Computed values

ZnGaAlSeS2Te (P1) by r2SCAN meta-GGA => calculated energy band gap 1.96 eV
MgSc2SiN4 (I-42m) by r2SCAN+D3(BJ) => ΔEf -1.57 eV/atom